First-principles data

When CoAuSn in I4/mmm is calculated with DFT-r2SCAN (remark: without LO-TO splitting), the ω$_{max}$(Γ) is 220 cm-1.
When tetragonal YRh$_{2}$Sn in I4/mmm is calculated with DFT-r2SCAN, the D(E) averaged from about 0.2 eV below to about 0.2 eV above E$_{F}$ is 0.370 states/eV per atom and the mean Fermi velocity ⟨v$_{F}$⟩ is 5.762 10⁵ m/s.
We ran DFT (LDA) on orthorhombic Ga$_{2}$AlP$_{3}$ in C222$_{1}$ and found that its calculated direct gap E$_{g}$,dir is 1.478 eV.
When tetragonal La$_{2}$Lu$_{4}$CuAg in I4mm is calculated with PET-OMat-S (machine-learned potential), the E$_{form}$ is -0.09 eV atom⁻¹.
When trigonal Sn$_{3}$SSe$_{3}$Te$_{2}$ in P3m1 (in the Pt$_{3}$SSe$_{3}$Te$_{2}$ lattice) is calculated with HSE12s+SOC, the calculated energy band gap is 0.00 eV.
We ran DFT-r2SCAN on tetragonal ZrTaRu in I4mm and found that its in-plane ρλ product is 12.51 10⁻¹⁶ Ω m² and its bulk resistivity × MFP, c direction is 26.74 10⁻¹⁶ Ω m².
We ran DFT-r2SCAN on monoclinic ZrWSn$_{2}$Se$_{6}$S$_{2}$ in C2/m and found that its average distance from S to its 3 nearest neighbors is 2.549 angstrom and its average distance from Se to its 3 nearest neighbors is 2.694 angstrom.
We ran optB86b-vdW on tetragonal SrCu$_{2}$O$_{2}$ in I4$_{1}$/amd (uniaxially strained by -2% along [001]) and found that its calculated energy band gap is 1.92 eV. Measurements on unstrained SrCu2O2 (tetragonal, I41/amd) find an optical gap of 3.3 eV (direct, approximate).
When orthorhombic Ca$_{2}$CuAuZn$_{4}$Sn$_{2}$ in Amm2 is calculated with rev-vdW-DF2, the D(E) averaged from about 0.4 eV below to about 0.4 eV above E$_{F}$ is 0.444 states/eV per atom and the energy of mixing ΔE$_{mix}$ (reference states: CaAuZn$_{2}$Sn and CaCuZn$_{2}$Sn, both in space group I4mm) is -1.235 meV/atom.
When monoclinic SrBiS$_{2}$Cl in C2/m is calculated with PET-MAD-S 1.6 (machine-learned potential), the atomic volume is 29.5 Å^3/atom.
We ran DFT-r2SCAN on trigonal LiIrS$_{2}$ in P3m1 and found that its CBM effective mass is 0.51 m_e.
We ran r2SCAN+SOC on rhombohedral Ca$_{2}$Zn$_{3}$STe$_{4}$ in R3m (remark: doubtful: it includes the strain energy of another functional's geometry) and found that its E$_{form}$ is -1.04 eV atom⁻¹.